At the r2SCAN+rVV10 level, one oxygen atom on suspended defect-free monolayer 1H-WSe₂ (remark: r2SCAN+rVV10 missed the one such barrier measured; a lower site may be missing; the highest hop lies on one face, not in the crossing) shows a barrier to pass through the sheet from its deepest site of 2.33 eV. According to HSE06+rVV10 on r2SCAN+rVV10 geometries, isolated Fe atom on substrate-free 1T-SnS₂ single layer with a cross-layer S vacancy pair on nearest-neighbour top and bottom sites (remark: not checked against measurements; assumes that the spin changes freely; a lower state that displaces an atom of the sheet isn't counted) has a penetration barrier through the sheet from the most stable site of 1.04 eV. According to r2SCAN+rVV10, one Re atom on free-standing monolayer 1H-WS2 with O in place of one S of the upper face (remark: not checked against measurements; assumes that the spin changes freely; a lower state that displaces an atom of the sheet isn't counted) has a penetration barrier through the sheet from the most stable site of 3.50 eV. According to r2SCAN+rVV10, single Co adatom on a free-standing pristine 1T-ZrS₂ monolayer (remark: not checked against measurements; assumes that the spin changes freely) has a penetration barrier through the sheet from the most stable site of 2.31 eV.